A Li–Be defect pair (LiGa–BeGa) in hexagonal gallium nitride was studied in HSE06, where its metastable (-/2-) level relative to the valence band maximum equals 0.96 eV and its metastable (-/2-) level's depth below the conduction band minimum equals 2.24 eV.
N on the O site (NO) in rhombohedral BiAlO3 (in the growth that favours it most) was studied in r2SCAN with HSE06 band edges, where its energy of defect formation with the Fermi level at the gap centre equals 3.33 eV.